DFT results

Formula, Case, Theory, Remark, Result
"OH- and H-passivated Si(100)-2×1 (one of each per dimer, OH lining one side of the row and H the other)", "F atom (bonded to Si of the surface) of reacted NF3 (split into N (on Si) and 3 × F (on Si)), coverage 0.85 per nm²", HSE06 ΔSCF on r2SCAN+rVV10 geometries, other products may be lower, "core-level F 1s binding energy (from the vacuum level of the adsorbate-free surface, calibrated to one measured line) 689.72 eV"
amorphous Al2O3 with 7.2 F per nm², "surface F atom (bonded to Al, and to Hf of the adsorbate; 0.5 Å below the adsorbate-free surface's top heavy atom; one of 2 alike) beside reacted HfCl4 (split into Cl3Hf (on F and O) and Cl (on Al)), coverage 0.90 per nm²", HSE06 ΔSCF on r2SCAN+rVV10 geometries, "its lab check passed, but had no case like this; one small patch, and a learned potential made the glass; the surface is metastable, as it has a lower form; other products may be lower", "core-level F 1s binding energy (from the vacuum level of the adsorbate-free surface, calibrated to one measured line) 693.03 eV"
bare NiAl(110), "F atom (bonded to Ti) of intact adsorbed TiF4, coverage 1.08 per nm²", RPBE ΔSCF on r2SCAN+rVV10 geometries, "its lab check passed, but had no case like this", "core-level F 1s binding energy (from the Fermi level, calibrated to one measured line) 684.22 eV"
"4H-SiC(0001), with one OH on each top Si atom", "F atom (bonded to B; accepting an H bond from O; one of 2 alike) of intact adsorbed BF3, coverage 1.02 per nm²", r2SCAN ΔSCF on r2SCAN+rVV10 geometries, "its lab check passed, but had no case like this; an idealized termination", "core-level F 1s binding energy (from the vacuum level of the adsorbate-free surface, calibrated to one measured line) 691.16 eV"
hydroxylated monoclinic HfO2 (-111) facet with 2.3 terminal OH and 2.3 μ-OH groups per nm², "F atom (bonded to Hf, and to Hf of the surface; one of 2 alike) of intact adsorbed HfF4, coverage 0.76 per nm²", PBEsol ΔSCF on r2SCAN+rVV10 geometries, "its lab check passed, but had no case like this", "core-level F 1s binding energy (from the vacuum level of the adsorbate-free surface, calibrated to one measured line) 690.50 eV"
clean β-Si3N4(0001) slab, "F atom (bonded to Si of the surface) of reacted HF (split into F (on Si) and H (on N)), coverage 0.67 per nm²", PBEsol ΔSCF on r2SCAN+rVV10 geometries, "its lab check passed, but had no case like this; the surface is metastable, as it has a lower form; other products may be lower", "core-level F 1s binding energy (from the vacuum level of the adsorbate-free surface, calibrated to one measured line) 691.62 eV"
clean Ir(111) surface, "F atom (in F3S; bonded to S; one of 3 alike) of reacted SF6 (split into F3S (on Ir) and 3 × F (on Ir)), coverage 0.98 per nm²", RPBE ΔSCF on r2SCAN+rVV10 geometries, "its lab check passed, but had no case like this; other products may be lower", "core-level F 1s binding energy (from the Fermi level, calibrated to one measured line) 686.42 eV"
fluorinated monoclinic ZrO2(001) surface with 7.5 bridging F atoms per nm², surface F atom (bonded to 2 Zr; level with the surface's top heavy atom; one of 4 alike), r2SCAN ΔSCF on r2SCAN+rVV10 geometries, "its lab check passed, but had no case like this", "core-level F 1s binding energy (from the vacuum level, calibrated to one measured line) 690.59 eV"
clean Co(0001) surface, "F atom (bonded to 3 Co of the surface; one of 3 alike) of reacted ClF3 (split into Cl (on Co) and 3 × F (on Co)), coverage 1.19 per nm²", RPBE ΔSCF on r2SCAN+rVV10 geometries, "its lab check passed, but had no case like this; other products may be lower", "core-level F 1s binding energy (from the Fermi level, calibrated to one measured line) 683.73 eV"
"O/TiN(111) (1 ML in bulk-continuation N sites, 1/3 of the O present as OH)", "F atom (in HF, which has no bond to the surface; bonded to H; donating an H bond to O) of reacted ClF3 (split into Cl (on Ti), 2 × F (on Ti) and HF (with H from the slab, with no bond to the surface)), coverage 1.08 per nm²", r2SCAN ΔSCF on r2SCAN+rVV10 geometries, "its lab check passed, but had no case like this; an idealized termination; other products may be lower", "core-level F 1s binding energy (from the Fermi level, calibrated to one measured line) 685.55 eV"
"(2×2)-O/Ru(0001) (0.25 ML, hcp hollow)", "F atom (bonded to B, and to Ru of the surface) of intact adsorbed BF3, coverage 0.99 per nm²", r2SCAN ΔSCF on r2SCAN+rVV10 geometries, "its lab check passed, but had no case like this", "core-level F 1s binding energy (from the Fermi level, calibrated to one measured line) 684.90 eV"
clean W(110) surface, "F atom (bonded to 2 W of the surface) of reacted ClF3 (split into Cl (on W) and 3 × F (on W)), coverage 0.88 per nm²", r2SCAN ΔSCF on r2SCAN+rVV10 geometries, "its lab check passed, but had no case like this; other products may be lower", "core-level F 1s binding energy (from the Fermi level, calibrated to one measured line) 684.47 eV"